Simulation summary

MgCd3S2Se2 in P3m1, on the lattice of MgZn3S2Se2 / SCAN / calculated E$_{gap}$: 1.8 eV
lonsdaleite (carbon) in P6$_3$/mmc / HSE06@PBE / calculated E$_{gap}$: 4.4 eV; vs experimental value: C (phase not stated): band gap 5.4 eV